Task: estimate the DFT (r2SCAN) result for the Sr-Cu-Ga compound SrCuGa₃ (space group Cmcm).
Answer: unscreened plasma energy of free electrons 5.75 eV, least unscreened plasma energy over polarisations 5.20 eV, lowest plasmon 12.77 eV, plasmonic quality −ε1/ε2 at 633 nm 0.71, sunlight absorbed by an opaque piece 34 % and daylight through a 10 nm film 32 %

Task: estimate the DFT (r2SCAN) result for the palladium selenide Pd₃Se₂ (space group Cmcm).
Answer: resistivity times mean free path along worst axis 23.0 ×10⁻¹⁶ Ω m²